{"compound": "amorphous SiO2 with 4.1 OH per nm²", "system": "reaction Ru(tmm)(CO)3 → Ru(tmm)(CO)2* + CO (Ru(tmm)(CO)3 = tricarbonyl(trimethylenemethane)ruthenium) at a full inhibitor layer of butanoic acid (bound by nPrCOOH + OH* → C4H7O2* + H2O; 3.4 per nm²), less one molecule per cell,, 1.45 nm² cell", "method": "rev-vdW-DF2//r2SCAN+rVV10", "remark": "not checked against measurements; an unconfirmed saddle; one patch of a glass that a learned potential made; the slab has a lower form", "transition-state energy (relative to the separated reactants) [eV]": 1.14, "activation barrier (from the adsorbed state) [eV]": 1.69, "shift of the transition-state energy by the inhibitor (inhibited less uninhibited surface, each at its best site) [eV]": 0.06}
{"compound": "amorphous Si3N4 with 4.3 NH2 and 4.3 NH per nm², carrying the product of Mo(C6H6)2 → Mo(C6H6)* + C6H6", "system": "reaction Mo(C6H6)* + H2 → MoH(C6H6·H)*, cell footprint 1.16 nm²", "method": "HSE06-D3(BJ)//r2SCAN+rVV10", "remark": "not checked against measurements; a lower path may exist; its edge-sharing tetrahedra may be unusually reactive; one patch of a glass that a learned potential made; the precursor's own reaction is doubtful; the slab has a lower form", "transition-state energy (relative to the separated reactants) [eV]": 0.63}
{"compound": "clean (0001) facet of Ru", "system": "reaction HfCl4 → HfCl3* + Cl* at a full inhibitor layer of aniline (bound by aniline → C6H6N* + ½ H2; 1.9 per nm²), less one molecule per cell,, cell footprint 1.57 nm²", "method": "optB88-vdW//r2SCAN+rVV10", "remark": "not checked against measurements", "transition-state energy (relative to the separated reactants) [eV]": -2.36, "activation barrier (from the adsorbed state) [eV]": 0.54, "shift of the transition-state energy by the inhibitor (inhibited less uninhibited surface, each at its best site) [eV]": -0.12, "reaction energy (from the separated reactants to the adsorbed products) [eV]": -2.46}
{"compound": "a-Al2O3 with a surface OH coverage of 7.2 per nm²", "system": "reaction [C4H4N]* + MoCl5 → Cl* + [C4H4N]MoCl4 at a full inhibitor layer of pyrrole (bound by pyrrole + OH* → C4H4N* + H2O; 2.7 per nm²), less one molecule per cell,, cell footprint 1.11 nm²", "method": "HSE06-D3(BJ)//r2SCAN+rVV10", "remark": "not checked against measurements; from a constrained structure, not a true saddle; one patch of a glass that a learned potential made; the slab has a lower form", "transition-state energy (relative to the separated reactants) [eV]": -1.08}
{"compound": "clean (111) facet of Cu", "system": "reaction [C2H3O2]* + Hf(NO3)4 → NO3* + [C2H3O2]Hf(NO3)3* at a full inhibitor layer of acetic acid (bound by AcOH → C2H3O2* + ½ H2; 6.7 per nm²), less one molecule per cell,, cell footprint 1.48 nm²", "method": "rev-vdW-DF2//r2SCAN+rVV10", "remark": "not checked against measurements; from a constrained structure, not a true saddle; the top may be a constrained point on the way into the layer", "transition-state energy (relative to the separated reactants) [eV]": -0.35}
{"compound": "a-HfO2 with a surface OH coverage of 6.7 per nm²", "system": "reaction OH* + Hhfac → hfac* + H2O (Hhfac = hexafluoroacetylacetone (enol)), cell footprint 1.19 nm²", "method": "r2SCAN+rVV10", "remark": "this method missed its lab check on barriers; one patch of a glass that a learned potential made", "transition-state energy (relative to the separated reactants) [eV]": -1.49, "largest barrier from a minimum on the path itself [eV]": 0.13}
{"compound": "clean (110) facet of Mo", "system": "reaction [C2H5O]* + Mo(cht)(CO)3 → [C2H5O]Mo(cht)(CO)2* + CO (Mo(cht)(CO)3 = tricarbonyl(cycloheptatriene)molybdenum) at a full inhibitor layer of ethanol (bound by EtOH → C2H5O* + ½ H2; 5.9 per nm²), cell footprint 1.54 nm²", "method": "optB88-vdW//r2SCAN+rVV10", "remark": "not checked against measurements; from a constrained structure, not a true saddle; the constraint may raise the top", "transition-state energy (relative to the separated reactants) [eV]": 2.04, "activation barrier (from the adsorbed state) [eV]": 2.79}
{"compound": "clean (110) facet of W", "system": "reaction [C2H3O2]* + HfCpCl3 → Cl* + [C2H3O2]Hf(C5H5)Cl2* (HfCpCl3 = trichloro(cyclopentadienyl)hafnium) at a full inhibitor layer of acetic acid (bound by AcOH → C2H3O2* + ½ H2; 7.4 per nm²), less one molecule per cell,, cell footprint 1.48 nm²", "method": "optB88-vdW//r2SCAN+rVV10", "remark": "not checked against measurements; an unconfirmed saddle", "transition-state energy (relative to the separated reactants) [eV]": 1.80, "activation barrier (from the adsorbed state) [eV]": 2.33}